Calculations on AgCu3O2 (space group P2) with r2SCAN yield an avg. NN distance at the Ag site (2 neighbors) of 2.146 Å.